Computed values

monoclinic Ba2Sb2S5 in P21/c, No. 14 | r²SCAN | hole effective mass mh* harmonically averaged over directions 0.867 m₀
rhombohedral Cd2Sn2S3Se in R3m, No. 160 | GGA-PBEsol | B0 69 GPa
rhombohedral intermetallic Ta2CoNi3 in R-3m, No. 166 | r2SCAN-L | heat of formation -0.21 eV/atom
rhombohedral scandium gallium aluminum nitride (Sc2Ga2AlN5) in R3m, No. 160 | GGA-PBEsol | heat of formation -1.12 eV/atom